Simulation summary

[DFT-r2SCAN] BiS6Sc3 [P2_1/m, monoclinic], (010) facet, film thickness 7.5 Å: electron affinity χ = 4.1 eV
[DFT-r2SCAN] AlCoCu2 [C2/m, monoclinic], (010) facet, film thickness 8.1 Å: surface energy γ = 2.0 J/m²
[optPBE-vdW] CaMg2Co9 [R-3m], neutral Mg-on-Co antisite (site 2 of 3), 36-atom cell: density of states N(E) averaged over approximately EF ± 0.4 eV = 1.186 states/eV per atom, spin polarization ratio near the Fermi energy = -60.67 %, total spin moment ms of the cell = 35.71 Bohr magnetons, highest spin moment of any atom = 1.559 Bohr magnetons
[r2SCAN+SOC] beta-Ge2Mo, Cd_Ge defect, 25% Cd doping: density of states N(E) averaged over approximately EF ± 0.4 eV = 0.543 states/eV per atom